Computed values

We ran r2SCAN on AlFe$_{4}$Nb (space group F-43m, No. 216) and found that its optical dielectric constant (real part, 633 nm) is 1.5 and its optical dielectric constant (imaginary part, 633 nm) is 22.

We ran r2SCAN on Cu$_{3}$SrSe$_{3}$ (space group R-3, No. 148) and found that its CIE 1976 lightness is 48, its CIELAB red-green coordinate a* is 0.00, its CIELAB b* (+ yellow, − blue) is -11 and its chroma in the CIE L*a*b* colour space is 11.

When Pt$_{2}$RhNi (space group P4/mmm, No. 123) is calculated with r2SCAN, the μ_0M_s is 0.58 T and the spin polarization at the Fermi level is -51 %.

When Ti$_{3}$S$_{4}$ (space group P6$_{3}$/m, No. 176) is calculated with r2SCAN, the DOS at the Fermi level is 0.27 per eV per atom.

We ran r2SCAN on RhRu$_{3}$Ca$_{2}$Si$_{4}$ (space group P-4m2, No. 115) and found that its elastic tensor component C$_{11}$ is 255 GPa, its elastic tensor component C$_{12}$ is 97.5 GPa, its elastic tensor component C$_{13}$ is 76.6 GPa, its elastic tensor component C$_{33}$ is 167 GPa, its elastic tensor component C$_{44}$ is 68.3 GPa and its elastic tensor component C$_{66}$ is 118 GPa.

We ran HSE06 on InAuLa$_{2}$Te$_{5}$ (space group Cmc2$_{1}$, No. 36) and found that its theoretical bandgap energy is 0.81 eV.

We ran r2SCAN+U on VZr$_{15}$O$_{32}$ (space group P1, No. 1) and found that its effective mass of electrons is 38.00 m₀.

We ran r2SCAN on ZnAuCu$_{2}$ (space group Pmm2, No. 25) and found that its CIE 1976 lightness is 88, its CIELAB red-green coordinate a* is 5, its CIELAB b* (+ yellow, − blue) is 19 and its chroma in the CIE L*a*b* colour space is 20.